orthorhombic Pt3PdSi2 [Amm2] (-1% biaxial strain parallel to (010)) was studied in PBEsol, where its density of states within about 0.4 eV of the Fermi energy equals 0.182 states/eV per atom, its E(ε) − E(0) equals 1.717 meV/atom and its average in-plane stress (tensile positive) equals -1.976 GPa.
monoclinic NaScZn4P4 [P2/m] was studied in PBEsol, where its formation energy per atom equals -0.53 eV per atom.
monoclinic In5ScN6 [Cm] was studied in PET-MAD-S 1.6 (machine-learned potential), where its lowest q = 0 optical phonon frequency ν_opt (minus sign if imaginary) equals 84.45 1/cm.
Within LDA, an atomically thin sheet of ordered MoS1.5Se0.5 (remark: doubtful) is found to have an ionization potential (IP) of 6.26 eV.
monoclinic ScGaAl2O6 [Cm] was studied in SevenNet-0+D3(BJ) (machine-learned potential), where its formation energy per atom equals -2.87 eV per atom.
orthorhombic CrMoO6 [Amm2] (cell parameters taken from WMoO6) was studied in revTPSS (remark: doubtful), where its density of states within about 0.2 eV of the Fermi energy equals 0.153 states/eV per atom.
orthorhombic Fe3Pt4Ni5 [Amm2] was studied in PBEsol, where its largest Ni–ligand distance in the first coordination shell equals 2.765 Å.
Within PBE, orthorhombic Pb2SbVO6 [Amm2] (+2.25% (100) biaxial strain, out-of-plane dimension fixed) is found to have a mean nearest-neighbour (NN) spacing of 1.937 Å, a shortest center-to-vertex distance in the V coordination polyhedron of 1.701 Å and a largest V–ligand distance in the first coordination shell of 1.770 Å.
Within PBEsol, vacancy-ordered double perovskite Cs2PdI6 (ε_[110] = +1%, uniaxial) is found to have a ρ of 5.385 g/cm^3, a mean nearest-neighbour (NN) spacing of 2.966 Å, a shortest center-to-vertex distance in the Pd coordination polyhedron of 2.686 Å, a largest Pd–ligand distance in the first coordination shell of 2.688 Å and a mean ε_trans of -0.355 %.
Within LDA, tetragonal Sr2SnTiO6 [I4/m] (-1% biaxial strain parallel to (100)) is found to have an average volume per atom of 12.1 A^3/atom.
tetragonal ThRh2Si2 [I4/mmm] (-1.2% biaxial strain parallel to (100)) was studied in PET-OMat-S (machine-learned potential) (remark: without LO-TO splitting), where its top zone-centre optical mode equals 416 1/cm.
Within MACE-MPA-0 (machine-learned potential), cubic Ti3SiGe4 [P-43m] is found to have an average volume per atom of 26.2 A^3/atom.